## AlVO4 in P2/c, No. 13
r2SCAN+rVV10 results
magnetic moment: 0.0 μB/atom

## Y3Os8B6 in Fmmm, No. 69
r2SCAN+rVV10 results
magnetic moment: 0.0 μB/atom

## PdBi in Cmcm, No. 63
PBE results
magnetic moment: 0.0 μB/atom

## ordered K0.25Na0.75S in Pmm2, No. 25
r2SCAN results
magnetic moment: 0.0 μB/atom

## Cs3KHBr5 in P6_3/m, No. 176
r2SCAN+rVV10 results
magnetic moment: 0.0 μB/atom

## TlNbOBr4 in C2
r2SCAN+rVV10 results
magnetic moment: 0.0 μB/atom

## Ni6Ga2C in Fm-3m, No. 225
r2SCAN results
magnetic moment: 0.0 μB/atom

## SrPtO3 in Cmcm
r2SCAN results
magnetic moment: 0.0 μB/atom